First-principles data

SnSi5C6 (space group No. 156) by PW91 -> theoretical minimum direct band gap 2.563 eV
Sb2Se2Te (space group No. 166), +3% biaxial strain in the (0001) plane, other dimensions held by LDA (VWN) (remark: doubtful: the gap is so narrow that the bands may be crossed or inverted) -> theoretical energy band gap 0.13 eV
CuIn (space group No. 221) by DFT (PBEsol) -> V/N 16.8 Å^3/atom
A-lanthana, -0.8% biaxial strain in the (0001) plane by DFT (LDA) -> theoretical energy band gap 3.75 eV [experiment: unstrained La2O3 (P-3m1): band gap 6.0 eV (indirect, approximate)]
SnSiO4 (space group P2) by HSE06@PBE -> theoretical minimum direct band gap 4.009 eV
NbNiCuAl (space group No. 99) by PET-OMat-S (machine-learned potential) -> V/N 13.6 Å^3/atom
K2LiBiCl6 (space group No. 123) by DFT (PBEsol) -> crystallographic density Dx 2.830 g cm⁻³, ⟨dNN⟩ 2.753 Å, a 5.274 Å, unit-cell edge length c 10.69 Å, average distance from the K site to its 17 nearest neighbors 3.881 Å
AuCu3Sn4 (space group P2/m), +3% uniaxial strain along [100], other dimensions held by vdW-DF-cx -> strain energy per atom 8.144 meV per atom, σ (uniaxial, tension positive) 4.105 GPa